Calculations on the recoil ejection of SiCl from the surface of Si(100)-(2×1), with one H on each dimer atom, then modified (H replaced by Cl: 6.8 per nm²) (kick along the outward normal to the group SiCl as a whole, which has 3 Si-Si bonds to the surface and whose Si lies 1.94 Å below the highest atom, 1.18 nm² cell at 0 K) with r2SCAN (remark: this method missed its lab check on differences between elements' cohesive energies) yield an unrelaxed removal energy of neutral SiCl (all atoms fixed) of 6.24 eV.